{"formula": "PtSi4C4Sn", "sg": "R3m", "xc": "rev-vdW-DF2", "E_form [eV per atom]": -0.1}
{"formula": "tetragonal AlScLa2O6", "sg": "P4/mmm", "xc": "DFT (PBE)", "E_form [eV per atom]": -3.3}
{"formula": "TiSnS2Se2", "sg": "P3m1", "xc": "rev-vdW-DF2", "E_form [eV per atom]": -0.8}
{"formula": "InN", "sg": "F-43m", "xc": "PET-OMAD-S (machine-learned potential)", "E_form [eV per atom]": 0.0, "experimental value": "InN (P63mc): formation enthalpy = -4.8 kcal/mol, or -0.104 eV/atom (298 K)"}
{"formula": "orthorhombic Sn2Au5Pd", "sg": "Pmm2", "xc": "rSCAN", "remark": "doubtful: it includes the strain energy of another functional's geometry", "E_form [eV per atom]": -0.1}
{"formula": "trigonal VZrHfN3", "sg": "P-3m1", "xc": "DFT (PBE)", "E_form [eV per atom]": -1.4}
{"formula": "monoclinic CrMo2Sc", "sg": "P2/m", "xc": "SevenNet-0 (machine-learned potential)", "E_form [eV per atom]": 0.1}
{"formula": "orthorhombic Hf2ScKO6", "sg": "Amm2", "xc": "SevenNet-0 (machine-learned potential)", "E_form [eV per atom]": -3.2}
{"formula": "monoclinic Ru3Mo3P2", "sg": "Pm", "xc": "optB88-vdW", "remark": "doubtful: it includes the strain energy of another functional's geometry", "E_form [eV per atom]": -0.1}
{"formula": "Ir3CuAl12", "sg": "Pmm2", "xc": "DFT (PBE)", "E_form [eV per atom]": -0.5}
{"formula": "hexagonal Sr2RbAsI2", "sg": "P-6m2", "xc": "rSCAN", "E_form [eV per atom]": -1.6}
{"formula": "rhombohedral SbGaSe2Te", "sg": "R3m", "xc": "DFT-LDA", "remark": "doubtful: it includes the strain energy of another functional's geometry", "E_form [eV per atom]": -0.2}
{"formula": "monoclinic Mo5Nb2Ti", "sg": "Cm", "xc": "DFT (PBE)", "E_form [eV per atom]": -0.1}
{"formula": "rhombohedral In3Au2Sb", "sg": "R3m", "xc": "DFT (PBEsol)", "E_form [eV per atom]": -0.2}
{"formula": "hexagonal CuAgN", "sg": "P63/mmc", "case": "started as P63mc", "xc": "DFT (PBEsol)", "E_form [eV per atom]": 0.8}
{"formula": "tetragonal TiRuSr2O6", "sg": "I4/m", "xc": "MACE-MPA-0 (machine-learned potential)", "E_form [eV per atom]": -2.6}